Calculations on Sn6SSe3Te2 (space group P3m1) with r2SCAN yield a density of 5.927 g/cm³, a mean distance to the nearest neighbour of 2.932 Å, a lattice constant a of 4.303 Å, a lattice constant c of 21.60 Å and a mean distance from the Sn site to its first shell of neighbours of 3.044 Å. With PBEsol, we obtain for Ni9SbSn2 (space group P4/mmm) a density of 9.879 g/cm³, a mean distance to the nearest neighbour of 2.593 Å, a lattice constant a of 3.678 Å, a lattice constant c of 11.03 Å and a mean distance from the Sb site to its 12 nearest neighbours of 2.594 Å. With r2SCAN, we obtain for CaNi2AlAs (space group I-4m2) a density of 5.283 g/cm³, a mean distance to the nearest neighbour of 2.533 Å, a lattice constant a of 4.066 Å, a lattice constant c of 9.862 Å and a mean distance from the As site to its 4 nearest neighbours of 2.386 Å. With PBEsol, we obtain for Cd4Sn4PNAs6 (space group P1) a density of 5.731 g/cm³, a mean distance to the nearest neighbour of 2.449 Å, a lattice constant a of 7.097 Å, a lattice constant b of 7.204 Å and a lattice constant c of 8.440 Å. Calculations on GeAt2 (space group P6_3mc) with r2SCAN+rVV10 yield a density of 7.182 g/cm³, a mean distance to the nearest neighbour of 3.083 Å, a lattice constant a of 4.313 Å, a lattice constant c of 14.14 Å and a mean distance from the Ge site to its 6 nearest neighbours of 3.083 Å. Calculations on Cd4Sn4S2Te5Se (space group P2/m) with r2SCAN yield a density of 6.446 g/cm³, a mean distance to the nearest neighbour of 2.965 Å, a lattice constant a of 7.382 Å, a lattice constant b of 4.275 Å, a lattice constant c of 14.14 Å and a β of the conventional cell of 100.0 °. With HSE06, we obtain for RbNa2Tl3I6 (space group C2/m) a density of 4.907 g/cm³, a mean distance to the nearest neighbour of 3.371 Å, a lattice constant a of 8.556 Å, a lattice constant b of 14.70 Å, a lattice constant c of 8.590 Å and a β of the conventional cell of 109.4 °. Calculations on barium tin telluride (Ba3SnTe4) (space group Pmm2) with r2SCAN yield a density of 5.135 g/cm³, a mean distance to the nearest neighbour of 3.330 Å, a lattice constant a of 4.859 Å, a lattice constant b of 13.84 Å, a lattice constant c of 5.007 Å and a mean distance from the Te site to its first shell of neighbours of 3.444 Å. Calculations on strontium phosphide (SrP6) (space group Pm-3m) with r2SCAN yield a density of 2.304 g/cm³, a mean distance to the nearest neighbour of 2.316 Å, a lattice constant a of 5.820 Å and a mean distance from the P site to its 5 nearest neighbours of 2.562 Å. Calculations on TlInCuCl2Br2 (space group Cmmm) with PBEsol yield a density of 5.754 g/cm³, a mean distance to the nearest neighbour of 2.650 Å, a lattice constant a of 6.654 Å, a lattice constant b of 16.00 Å and a lattice constant c of 6.649 Å. Calculations on Ca2CrO4 (space group I4/mmm) (spins alternating (101) planes) with PBEsol yield a density of 4.077 g/cm³ and a mean distance to the nearest neighbour of 1.983 Å. Calculations on MoS2 (space group P63mc) with r2SCAN+D3(BJ) yield a density of 5.009 g/cm³, a mean distance to the nearest neighbour of 2.415 Å, a lattice constant a of 3.206 Å and a mean distance from the Mo site to its 6 nearest neighbours of 2.415 Å. In experiments on MoS2 (molybdenite, P63/mmc), the density is 4.999 g/cm³.